DFT results

Compound; Space group; Theory; Result
Rb3Ca2H7; I4/mmm; DFT (r2SCAN); "average QTAIM atomic volume of Rb 30.1 Å^3; average QTAIM atomic volume of Ca 14.3 Å^3; average QTAIM atomic volume of H 17.2 Å^3"
pyrochlore LHO; Fd-3m; DFT (r2SCAN); "average QTAIM atomic volume of La 18.2 Å^3; average QTAIM atomic volume of Hf 10.1 Å^3; average QTAIM atomic volume of O 14.3 Å^3"